Computed values

2H-MoS2:Sb (P63/mmc, [Sb] = 7.7×10²⁰ cm⁻³, 2.08% of S sites), non-SOC calculation, bulk layered phase, ordered array of charge-neutral dopants, undoped lattice constants from r2SCAN+rVV10 by r²SCAN on r²SCAN+rVV10 geometries (remark: not checked against measurements) => shift on doping of the lowest level into which the conduction band edge splits -0.008 eV, spectral weight of the lowest level into which the conduction band edge splits 87 %, shift on doping of the second-lowest level into which the conduction band edge splits 0.116 eV, spectral weight of the second-lowest level into which the conduction band edge splits 9 %
O-doped BP (F-43m, 3.12% of P sites substituted, 1.3×10²¹ cm⁻³), neutral impurities periodically arranged on sites of 3m symmetry, undoped crystal's r2SCAN cell dimensions, no spin-orbit interaction by r²SCAN (remark: not checked against measurements) => shift on doping of the lowest level into which the conduction band edge splits (minority spin) -0.121 eV, spectral weight of the lowest level into which the conduction band edge splits (minority spin) 50 %, shift on doping of the second-lowest level into which the conduction band edge splits (minority spin) 0.182 eV, spectral weight of the second-lowest level into which the conduction band edge splits (minority spin) 34 %, shift on doping of the third-lowest level into which the conduction band edge splits (minority spin) 0.528 eV, spectral weight of the third-lowest level into which the conduction band edge splits (minority spin) 12 %
4H-SiC (space group P6₃mc) in which Se replaces 6.25% of the C atoms (3.0×10²¹ cm⁻³), r2SCAN cell dimensions of the dopant-free crystal, periodic neutral dopants, h site 4-fold coordinated by Si, local point group 3m, spin-orbit effects excluded by r²SCAN (remark: not checked against measurements; the structure may be peculiar to so small a cell; another form is close in energy, and other methods may prefer it; the conduction band edge is ill-defined) => shift on doping of the lowest level into which the conduction band edge splits -2.563 eV, spectral weight of the lowest level into which the conduction band edge splits 11 %, shift on doping of the second-lowest level into which the conduction band edge splits -0.357 eV, spectral weight of the second-lowest level into which the conduction band edge splits 16 %, shift on doping of the third-lowest level into which the conduction band edge splits -0.084 eV, spectral weight of the third-lowest level into which the conduction band edge splits 40 %
3C-SiC crystal (F-43m) with 1.5×10²¹ thallium atoms per cubic centimeter incorporated on 3.12% of its carbon sites, neutral dopants in a periodic supercell, undoped r2SCAN lattice parameters, without SOC by HSE06 on r²SCAN geometries (remark: not checked against measurements; the conduction band edge is ill-defined) => shift on doping of the lowest level into which the conduction band edge splits (minority spin) -0.371 eV, spectral weight of the lowest level into which the conduction band edge splits (minority spin) 30 %, shift on doping of the second-lowest level into which the conduction band edge splits (minority spin) 0.216 eV, spectral weight of the second-lowest level into which the conduction band edge splits (minority spin) 63 %
heavily germanium-doped ZnO (P63mc, 6.25% of the zinc replaced, 2.6×10²¹ dopant atoms/cm³), periodic charge-neutral dopants, lattice of the undoped crystal from r2SCAN, site point group m, no spin-orbit coupling by LAK on r²SCAN geometries (remark: not checked against measurements; the conduction band edge is ill-defined) => shift on doping of the lowest level into which the conduction band edge splits -1.180 eV, spectral weight of the lowest level into which the conduction band edge splits 27 %, shift on doping of the second-lowest level into which the conduction band edge splits 0.869 eV, spectral weight of the second-lowest level into which the conduction band edge splits 58 %
2H-MoTe2:O (P63/mmc, [O] = 5.4×10²⁰ cm⁻³, 2.08% of Te sites), non-SOC calculation, bulk layered phase, ordered array of charge-neutral dopants, undoped lattice constants from r2SCAN+rVV10 by TASK on r²SCAN+rVV10 geometries (remark: not checked against measurements) => shift on doping of the lowest level into which the conduction band edge splits -0.048 eV, spectral weight of the lowest level into which the conduction band edge splits 13 %, shift on doping of the second-lowest level into which the conduction band edge splits 0.052 eV, spectral weight of the second-lowest level into which the conduction band edge splits 79 %
diamond (Fd-3m) with Te_C defects at a concentration of 1.4×10²¹ cm⁻³ (site fraction 0.781%), neutral impurities periodically arranged on sites of 3m symmetry, undoped crystal's r2SCAN cell dimensions, no spin-orbit interaction by r²SCAN (remark: not checked against measurements; another form is close in energy, and other methods may prefer it; the conduction band edge is ill-defined) => shift on doping of the lowest level into which the conduction band edge splits -0.685 eV, spectral weight of the lowest level into which the conduction band edge splits 25 %, shift on doping of the second-lowest level into which the conduction band edge splits -0.081 eV, spectral weight of the second-lowest level into which the conduction band edge splits 50 %, shift on doping of the third-lowest level into which the conduction band edge splits 0.160 eV, spectral weight of the third-lowest level into which the conduction band edge splits 20 %
HfS2 in space group P-3m1 doped to 6.2×10²⁰ cm⁻³ with As on the S sublattice (2.08% of sites), non-SOC calculation, bulk layered phase, ordered array of charge-neutral dopants, undoped lattice constants from r2SCAN+rVV10 by HSE06 on r²SCAN+rVV10 geometries (remark: not checked against measurements) => shift on doping of the lowest level into which the conduction band edge splits (minority spin) -0.005 eV, spectral weight of the lowest level into which the conduction band edge splits (minority spin) 86 %, shift on doping of the second-lowest level into which the conduction band edge splits (minority spin) 0.177 eV, spectral weight of the second-lowest level into which the conduction band edge splits (minority spin) 9 %
Ge (Fd-3m) with S on 3.12% of the Ge sites (1.4×10²¹ cm⁻³), periodic array of neutral dopants, at the undoped r2SCAN lattice, no spin-orbit coupling, conduction band edge taken at L by HSE06 on r²SCAN geometries (remark: not checked against measurements; its carriers are neither clearly free nor bound; the conduction band edge is ill-defined) => shift on doping of the lowest level into which the conduction band edge splits -0.891 eV, spectral weight of the lowest level into which the conduction band edge splits 20 %, shift on doping of the second-lowest level into which the conduction band edge splits -0.067 eV, spectral weight of the second-lowest level into which the conduction band edge splits 72 %
cubic SrTiO3 (Pm-3m) with Hf at 6.25% of the Ti positions and a dopant density of 1.0 × 10²¹ /cm³, neutral dopants in a periodic supercell, undoped r2SCAN lattice parameters, without SOC by r²SCAN (remark: not checked against measurements; forms that distort the whole host were lower) => shift on doping of the lowest level into which the conduction band edge splits 0.040 eV, spectral weight of the lowest level into which the conduction band edge splits 86 %, shift on doping of the second-lowest level into which the conduction band edge splits 0.268 eV, spectral weight of the second-lowest level into which the conduction band edge splits 12 %
Ge_Zn-doped MgZnO2 (Pmc2_1, 3.12% of Zn sites, 6.6×10^20 cm^-3), ordered alloy, periodic neutral dopants, undoped r2SCAN lattice, site symmetry m, no SOC by TASK on r²SCAN geometries (remark: not checked against measurements; another form is close in energy, and other methods may prefer it) => shift on doping of the lowest level into which the conduction band edge splits -2.058 eV, spectral weight of the lowest level into which the conduction band edge splits 10 %, shift on doping of the second-lowest level into which the conduction band edge splits 0.162 eV, spectral weight of the second-lowest level into which the conduction band edge splits 87 %
InSb (F-43m) with Si replacing 3.12% of the In atoms (4.5×10²⁰ cm⁻³), ordered neutral dopants, r2SCAN+rVV10 lattice parameters of the pristine host, spin-orbit coupling neglected by HSE06 on r²SCAN geometries (remark: not checked against measurements) => shift on doping of the lowest level into which the conduction band edge splits -0.179 eV, spectral weight of the lowest level into which the conduction band edge splits 88 %, shift on doping of the second-lowest level into which the conduction band edge splits 0.516 eV, spectral weight of the second-lowest level into which the conduction band edge splits 9 %
Ti_Zn-doped Zn2SnO4 (P4122) at 3.12% Zn-site occupancy, 7.7×10²⁰ cm⁻³, ordered neutral dopants, site CN = 6 (O neighbors), undoped-host lattice (r2SCAN), w/o SOC by TASK on r²SCAN geometries (remark: not checked against measurements) => shift on doping of the lowest level into which the conduction band edge splits (majority spin) -0.058 eV, spectral weight of the lowest level into which the conduction band edge splits (majority spin) 85 %, shift on doping of the second-lowest level into which the conduction band edge splits (majority spin) 0.114 eV, spectral weight of the second-lowest level into which the conduction band edge splits (majority spin) 13 %
2H-MoTe2:Sn (P63/mmc, [Sn] = 5.4×10²⁰ cm⁻³, 4.17% of Mo sites), non-SOC calculation, bulk layered phase, ordered array of charge-neutral dopants, undoped lattice constants from r2SCAN+rVV10 by TASK on r²SCAN+rVV10 geometries (remark: not checked against measurements) => shift on doping of the lowest level into which the conduction band edge splits (majority spin) -0.450 eV, spectral weight of the lowest level into which the conduction band edge splits (majority spin) 7 %, shift on doping of the second-lowest level into which the conduction band edge splits (majority spin) -0.156 eV, spectral weight of the second-lowest level into which the conduction band edge splits (majority spin) 11 %, shift on doping of the third-lowest level into which the conduction band edge splits (majority spin) -0.103 eV, spectral weight of the third-lowest level into which the conduction band edge splits (majority spin) 36 %
heavily oxygen-doped AlN (P63mc, 6.25% of the nitrogen replaced, 3.0×10²¹ dopant atoms/cm³), neutral dopants in a periodic supercell, undoped r2SCAN lattice parameters, without SOC by TASK on r²SCAN geometries (remark: not checked against measurements; its carriers are neither clearly free nor bound; the conduction band edge is ill-defined) => shift on doping of the lowest level into which the conduction band edge splits -0.805 eV, spectral weight of the lowest level into which the conduction band edge splits 70 %, shift on doping of the second-lowest level into which the conduction band edge splits 0.483 eV, spectral weight of the second-lowest level into which the conduction band edge splits 27 %
heavily antimony-doped AlN (P63mc, 2.78% of the nitrogen replaced, 1.3×10²¹ dopant atoms/cm³), neutral dopants in a periodic supercell, undoped r2SCAN lattice parameters, without SOC by LAK on r²SCAN geometries (remark: not checked against measurements) => shift on doping of the lowest level into which the conduction band edge splits -0.129 eV, spectral weight of the lowest level into which the conduction band edge splits 82 %, shift on doping of the second-lowest level into which the conduction band edge splits 1.276 eV, spectral weight of the second-lowest level into which the conduction band edge splits 8 %
heavily lead-doped 3C-SiC (F-43m) with 1.56% carbon-site substitution (7.6×10²⁰ cm⁻³), neutral dopants in a periodic supercell, undoped r2SCAN lattice parameters, without SOC by LAK on r²SCAN geometries (remark: not checked against measurements) => shift on doping of the lowest level into which the conduction band edge splits -0.298 eV, spectral weight of the lowest level into which the conduction band edge splits 31 %, shift on doping of the second-lowest level into which the conduction band edge splits 0.065 eV, spectral weight of the second-lowest level into which the conduction band edge splits 65 %
2H-MoSe2:Ru (P63/mmc, [Ru] = 6.7×10²⁰ cm⁻³, 4.17% of Mo sites), bulk, neutral dopants in a periodic supercell, pristine r2SCAN+rVV10 lattice constants, C2v site symmetry, SOC neglected by r²SCAN on r²SCAN+rVV10 geometries (remark: not checked against measurements; another form is close in energy, and other methods may prefer it) => shift on doping of the lowest level into which the conduction band edge splits -0.202 eV, spectral weight of the lowest level into which the conduction band edge splits 17 %, shift on doping of the second-lowest level into which the conduction band edge splits -0.092 eV, spectral weight of the second-lowest level into which the conduction band edge splits 18 %, shift on doping of the third-lowest level into which the conduction band edge splits 0.007 eV, spectral weight of the third-lowest level into which the conduction band edge splits 41 %
2H-MoTe2:Ru (P63/mmc, [Ru] = 5.4×10²⁰ cm⁻³, 4.17% of Mo sites), bulk, neutral dopants in a periodic supercell, pristine r2SCAN+rVV10 lattice constants, C2v site symmetry, SOC neglected by r²SCAN on r²SCAN+rVV10 geometries (remark: not checked against measurements; another form is close in energy, and other methods may prefer it) => shift on doping of the lowest level into which the conduction band edge splits 0.001 eV, spectral weight of the lowest level into which the conduction band edge splits 70 %, shift on doping of the second-lowest level into which the conduction band edge splits 0.180 eV, spectral weight of the second-lowest level into which the conduction band edge splits 14 %
2H-MoS2:Sn (P63/mmc, [Sn] = 7.7×10²⁰ cm⁻³, 4.17% of Mo sites), bulk, neutral dopants in a periodic supercell, pristine r2SCAN+rVV10 lattice constants, C2v site symmetry, SOC neglected by TASK on r²SCAN+rVV10 geometries (remark: not checked against measurements; another form is close in energy, and other methods may prefer it; its carriers are neither clearly free nor bound) => shift on doping of the lowest level into which the conduction band edge splits (majority spin) -0.411 eV, spectral weight of the lowest level into which the conduction band edge splits (majority spin) 7 %, shift on doping of the second-lowest level into which the conduction band edge splits (majority spin) -0.203 eV, spectral weight of the second-lowest level into which the conduction band edge splits (majority spin) 12 %, shift on doping of the third-lowest level into which the conduction band edge splits (majority spin) -0.124 eV, spectral weight of the third-lowest level into which the conduction band edge splits (majority spin) 18 %
InSb (F-43m) with C replacing 1.56% of the In atoms (2.3×10²⁰ cm⁻³), ordered neutral dopants, r2SCAN+rVV10 lattice parameters of the pristine host, spin-orbit coupling neglected by TASK on r²SCAN geometries (remark: not checked against measurements; the conduction band edge is ill-defined) => shift on doping of the lowest level into which the conduction band edge splits -0.527 eV, spectral weight of the lowest level into which the conduction band edge splits 44 %, shift on doping of the second-lowest level into which the conduction band edge splits 0.305 eV, spectral weight of the second-lowest level into which the conduction band edge splits 52 %